At the PBE level, In₂Cu₃Sn₂ in C2/m, #12 shows a V/N of 20 Å^3/atom.
According to SevenNet-l3i5+D3(BJ) (machine-learned potential), HgZnS₂ in P3m1, #156 (4 GPa) has a V/N of 21 Å^3/atom.
According to PBEsol, Mo₃Cr₃Si₂ in R32, #155 (+1.5% strain applied along the [0001] axis) has a V/N of 13 Å^3/atom.
At the PBE level, SbNiO₃ in R3, #146 shows a V/N of 12 Å^3/atom.